Task: estimate the DFT (LDA) result for monoclinic ordered Sn₀.₂₅Si₀.₇₅ (Cm) (remark: without LO-TO splitting).
Answer: top zone-centre optical mode 494 1/cm